First-principles data

[RPBE on r2SCAN+rVV10 geometries] a shorted capacitor of tetragonal (P4mm) KNbO3 (001) between Ru-ended RuAl(001) electrodes, 16 cation planes thick, ending in NbO2 below and KO above, CsCl-type RuAl strained to fit the film, abrupt single-domain model (remark: not checked against measurements; the electrode is strained by up to 5.8%; sensitive to the k-mesh; carriers spilled into the film in r2SCAN+rVV10, so barriers and fields reflect a pinned band edge, not the interface; such voltages were far off in lab checks, mostly with the wrong sign): built-in bias from the top-minus-bottom electron barrier difference at zero electric displacement = -0.15 V
[PBEsol on r2SCAN+rVV10 geometries] a shorted capacitor of polar (Pca21) Hf0.5Zr0.5O2 (001) between Ti-ended TiN(111) electrodes, 8 cation planes thick, ordered alloy, rock-salt TiN strained to fit the film, abrupt single-domain model, polarization counted from cubic fluorite, with Mo in place of the metal of the electrode's first plane at its top interface (remark: not checked against measurements; such voltages were far off in lab checks, mostly with the wrong sign): built-in bias from the top-minus-bottom electron barrier difference at zero electric displacement = 0.86 V
[LDA on r2SCAN+rVV10 geometries] a shorted capacitor of polar (Pca21) Hf0.5Zr0.5O2 (001) between Mo(110) electrodes, 8 cation planes thick, ordered alloy, bcc Mo strained to fit the film, abrupt single-domain model, polarization counted from cubic fluorite, with Mg in place of all the outermost cations and 1 O removed for each outermost cation at its top interface (remark: not checked against measurements; such voltages were far off in lab checks, mostly with the wrong sign): built-in bias from the top-minus-bottom electron barrier difference at zero electric displacement = 0.87 V
[LDA on r2SCAN+rVV10 geometries] (111)-oriented polar orthorhombic ZrO2 (space group Pca2_1) between short-circuited (0001)-oriented ruthenium electrodes, 6 cation planes thick, hcp Ru strained to fit the film, abrupt single-domain model, polarization counted from cubic fluorite, with 1/2 O added and 1/2 H added for each outermost cation at its top interface (remark: not checked against measurements; such voltages were far off in lab checks, mostly with the wrong sign): built-in bias from the top-minus-bottom electron barrier difference at zero electric displacement = 0.25 V
[RPBE on r2SCAN+rVV10 geometries] wurtzite-phase Al0.67Sc0.33N(0001) layer between two molybdenum (110) contacts held at the same potential, 8 cation planes thick, ordered alloy with zigzag chains of the rarer cation, bcc Mo strained to fit the film, single domain, with 1/3 O added for each outermost cation at its top interface (remark: not checked against measurements; an interface reacted; such voltages were far off in lab checks, mostly with the wrong sign): built-in bias from the top-minus-bottom electron barrier difference at zero electric displacement = 0.13 V
[LDA on r2SCAN+rVV10 geometries] (001)-oriented polar orthorhombic Hf0.5Zr0.5O2 (space group Pca2_1) between short-circuited (110)-oriented tungsten electrodes, t = 8 cation layers, cation-ordered, W (bcc) strained to lattice-match the film, abrupt monodomain model, P = 0 for cubic fluorite, 1/2 excess F per outermost cation site at the upper interface (remark: not checked against measurements; such voltages were far off in lab checks, mostly with the wrong sign): built-in bias from the top-minus-bottom electron barrier difference at zero electric displacement = -0.04 V
[PBEsol on r2SCAN+rVV10 geometries] shorted capacitor of polar (Pca21) Hf0.5Zr0.5O2 (001) on Ti-ended TiN(111) and under Nb-ended NbN(111), 8 cation planes thick, ordered alloy, rock-salt TiN and rock-salt NbN strained to fit the film, abrupt single-domain model, polarization counted from cubic fluorite (remark: not checked against measurements; an electrode reconstructed; a band edge may be pinned at the Fermi level; electrons in the film probably pin an interface's barrier; such voltages were far off in lab checks, mostly with the wrong sign): built-in bias from the top-minus-bottom electron barrier difference at zero electric displacement = 0.05 V